Q: What does r2SCAN give for MnNi12Sb3 (P4/mmm)?
A: The shear elastic modulus is 79 GPa and the elastic modulus (E) is 208 GPa.

Task: estimate the r²SCAN+rVV10 result for tetragonal V5Si3(110) on a tetragonal Ag2BaGeS4(001) substrate, fit 2.
Answer: shortest interfacial contact distance 2.29 Å and potential step due to the interface dipole -0.114 eV

Q: What does r2SCAN give for a GdSi2 contact to Si(110)?
A: The energy per unit interface area is 0.782 J/m².

Task: estimate the r²SCAN+rVV10 result for hexagonal Hf(10-11) on an orthorhombic LaInO3(100) substrate (remark: this method failed a lab check: work of separation).
Answer: interfacial work of separation 3.78 J/m²

Q: What does r²SCAN+rVV10 give for orthorhombic ScGe(010) on a tetragonal CuAlS2(110) substrate?
A: The shortest interfacial contact distance is 2.45 Å and the potential step due to the interface dipole is -1.92 eV.

Task: estimate the r²SCAN+rVV10 with HSE06 band edges result for Fm-3m Cu(111) on P63/mmc WSe2(0001) (remark: this method failed a lab check: a barrier's change between two metals on one substrate).
Answer: Ec − EF at the interface 0.495 eV and EF − Ev at the interface 0.920 eV

Task: estimate the r²SCAN+rVV10 result for I4/mcm Zr2Ni(211) on I41md TaAs(101), fit 4.
Answer: interfacial work of separation 3.75 J/m², shortest interfacial contact distance 2.23 Å and contact potential difference Φ(Zr2Ni) − Φ(TaAs) -0.683 eV

Task: estimate the a dielectric-dependent hybrid+SOC result for the NaNbO3/Ba0.5Ca0.5Sn0.75Ti0.25O3 heterojunction (substrate: SrTiO3(001)) (remark: this method failed a lab check: barrier for electrons).
Answer: ΔEc (Ba0.5Ca0.5Sn0.75Ti0.25O3 relative to NaNbO3) 1.40 eV

Q: What does r²SCAN+rVV10 with HSE06 band edges give for a tetragonal YSi2(001)/rhombohedral RbLuO2(0001) Schottky contact (remark: this method failed a lab check: a barrier's change between two metals on one substrate)?
A: The Ec − EF at the interface is 4.43 eV and the EF − Ev at the interface is 0.739 eV.

Task: estimate the r²SCAN+rVV10 result for R-3m TlErS2(0001) on R-3m NaLuS2(0001).
Answer: interfacial work of separation 0.898 J/m², shortest interfacial contact distance 2.99 Å and potential step due to the interface dipole 1.81 eV

Task: estimate the r²SCAN+rVV10 result for fcc Ag(111) on a monoclinic PbTi3O7(001) substrate (remark: this method failed a lab check: work of separation).
Answer: interfacial work of separation 0.724 J/m²

Task: estimate the r²SCAN+rVV10 result for tetragonal ZrSiS(001) on a hexagonal Ru(0001) substrate.
Answer: interfacial work of separation 2.20 J/m², shortest interfacial contact distance 2.29 Å and contact potential difference Φ(ZrSiS) − Φ(Ru) -0.288 eV